Computed values

A surface O atom (bonded to 5 La; 3.3 Å below the adsorbate-free surface's top heavy atom) beside reacted XeF2 (split into Xe (with no bond to the surface) and 2 × F (on La)) on hydroxylated h-La2O3(0001) with 10.0 OH nm⁻² (θ = 0.83 nm⁻²) was studied in r2SCAN+rVV10 (remark: one of several forms of this termination; the surface is metastable, as it has a lower form; other products may be lower), where its minimum O–La bond length equals 2.42 Å and its d_max(O–La) equals 3.09 Å.